Computed values

Within perturbation theory (r²SCAN), Cd2Te3O8 in C2 is found to have an ε∞ (AMSET input) of 3.5.
Within perturbation theory (r²SCAN), inverse perovskite Sr3SbN (temperature: 600, bands: hse06, carriers: holes, doping: 19) is found to have an ε∞ (AMSET input) of 8.2.
Within perturbation theory (r²SCAN+U), GeWO4 in P2_13 (temperature: 600, bands: hse06, carriers: holes, doping: 19) is found to have an ε∞ (AMSET input) of 3.7.
NaGaSb4 in Pnma (temperature: 600, bands: hse06, carriers: electrons, doping: 19) was studied in perturbation theory (r²SCAN), where its ε∞ (AMSET input) equals 14.6.
Within perturbation theory (r²SCAN), NaZnSnSb in P212121 (temperature: 600, bands: hse06, carriers: holes, doping: 19) is found to have an ε∞ (AMSET input) of 17.3.
Within perturbation theory (r²SCAN), ZrI2 in R-3m (temperature: 600, bands: hse06, carriers: electrons, doping: 19) is found to have an ε∞ (AMSET input) of 11.4.
TiAuAl in F-43m (temperature: 300, bands: hse06, carriers: electrons, doping: 19) was studied in perturbation theory (r²SCAN), where its ε∞ (AMSET input) equals 22.0.
Within perturbation theory (r²SCAN), In2SeS2 in I41md is found to have an ε∞ (AMSET input) of 4.8.
orthorhombic zinc monoarsenide (temperature: 900, bands: hse06, carriers: holes, doping: 19) was studied in perturbation theory (r²SCAN), where its ε∞ (AMSET input) equals 16.5.
Within perturbation theory (r²SCAN), YBiO4 in P2/c is found to have an ε∞ (AMSET input) of 5.5.
Within perturbation theory (r²SCAN), AgZn2BO4 in I-42m is found to have an ε∞ (AMSET input) of 4.3.
YScTe2Se2 in P2_1/c (temperature: 600, bands: hse06, carriers: electrons, doping: 19) was studied in perturbation theory (r²SCAN), where its ε∞ (AMSET input) equals 17.7.
Within perturbation theory (r²SCAN), LiInSb4 in F222 (temperature: 600, bands: hse06, carriers: electrons, doping: 19) is found to have an ε∞ (AMSET input) of 15.5.
CuZnAuSiTe4 in I-4 (temperature: 600, bands: hse06, carriers: electrons, doping: 19) was studied in perturbation theory (r²SCAN), where its ε∞ (AMSET input) equals 12.4.
Within perturbation theory (r²SCAN), LuAgMgTe3 in R3m is found to have an ε∞ (AMSET input) of 8.3.
Within perturbation theory (r²SCAN), Ba4Bi2O in I4mm is found to have an ε∞ (AMSET input) of 8.8.
Within perturbation theory (r²SCAN), chalcopyrite BeSnAs2 is found to have an ε∞ (AMSET input) of 11.5.
Within perturbation theory (r²SCAN), Hg2W3MoSe8 in P-3m1 (temperature: 600, bands: hse06, carriers: electrons, doping: 19) is found to have an ε∞ (AMSET input) of 13.6.
Cd2Se3S in Pc was studied in perturbation theory (r²SCAN), where its ε∞ (AMSET input) equals 8.3.
IrSbAs in P2_1/c (temperature: 600, bands: hse06, carriers: holes, doping: 19) was studied in perturbation theory (r²SCAN), where its ε∞ (AMSET input) equals 18.7.
Within perturbation theory (r²SCAN), GaGe2SbTe6 in P1 is found to have an ε∞ (AMSET input) of 13.4.
ZnSiAsP in I2_12_12_1 was studied in perturbation theory (r²SCAN), where its ε∞ (AMSET input) equals 10.2.
Cu2MgGeTe4 in I-42m was studied in perturbation theory (r²SCAN), where its ε∞ (AMSET input) equals 12.4.
Within perturbation theory (r²SCAN), ZnSb2 in Pna21 (temperature: 600, bands: hse06, carriers: electrons, doping: 19) is found to have an ε∞ (AMSET input) of 12.8.